Crystal & Symmetry & Functional & ε(0) \\
\hline
barium ditelluride (BaTe$_{2}$) & I4/mcm, #140 & HSE06 & 11 \\
Zr11VO24 & P1 & r2SCAN, with HSE06's ε∞ & 20 \\
ordered Hg$_{0.2}$Cd$_{0.8}$Te & R3m, #160 & r2SCAN & 13 \\
CBTS (BaCu$_{2}$SnS$_{4}$) & P3$_{1}$21, #152 & r2SCAN+rVV10 & 11 \\
Ca3MoO6 & R-3 & HSE06 & 17 \\
LiMnO$_{4}$V & Cmcm, #63 & r2SCAN+U, with HSE06's ε∞ & 10 \\
K2VTe3O12 & R-3m & r2SCAN, with HSE06's ε∞ & 26 \\
Cd3MnTe4 & Pmm2 & r2SCAN+rVV10, with PBEsol+U's ε∞ & 11 \\
Li$_{4}$MnNi$_{3}$O$_{16}$P$_{4}$ & Pm, #6 & r2SCAN+U, with HSE06's ε∞ & 8 \\
half-Heusler RhScTe & - & r2SCANh & 19 \\
InLuO$_{3}$ & Ibca, #73 & r2SCANh & 11 \\
Sr6YAl(BO3)6 & R-3 & r2SCANh & 10 \\
Ruddlesden-Popper barium orthostannate & - & r2SCANh & 17 \\
Mg3ZnO4 & Cm & r2SCAN+rVV10 & 6 \\
MgGaF5 & P1 & r2SCAN0 & 7 \\
sodium cyanate (NaOCN) & R3m, #160 & HSE06+D3 & 4 \\
Ba(IO3)2 & C2/c & r2SCANh & 9 \\
LiNb2O5 & P-1 & PBEsol+U & 29 \\
Ba$_{2}$Hf$_{7}$O$_{16}$ & R$\bar{3}$, #148 & HSE06 & 19 \\
calcite-type scandium borate & - & r2SCANh & 12 \\
Ga$_{2}$O$_{5}$Sr$_{2}$ & Pbca, #61 & HSE06 & 11 \\
Cu$_{2}$Se$_{3}$SiTeZn & Cm, #8 & r2SCANh & 10 \\
barium zincate (BaZnO$_{2}$) & P3$_{1}$21, #152 & HSEsol & 13 \\
Ba$_{2}$Ga$_{6}$O$_{11}$ & Pnnm, #58 & PBE0 & 13 \\
Cu$_{2}$O$_{5}$Sc$_{2}$ & Pna2$_{1}$, #33 & r2SCAN+U, with HSE06's ε∞ & 15 \\
Hf$_{7}$O$_{16}$Sr$_{2}$ & R$\bar{3}$, #148 & r2SCAN0 & 16 \\
wurtzite MgSe & P63mc & r2SCAN+rVV10 & 7 \\
N$_{3}$TaZn$_{2}$ & Cmc2$_{1}$, #36 & r2SCAN+rVV10 & 12 \\
pyrochlore neodymium stannate & - & r2SCAN & 17 \\
KTbO2 & R-3m & HSE06 & 14 \\
Cu$_{2}$O$_{2}$Sr & I4$_{1}$/amd, #141 & PBE0 & 14 \\
BaLu$_{2}$O$_{4}$ & Pnma, #62 & r2SCAN & 17 \\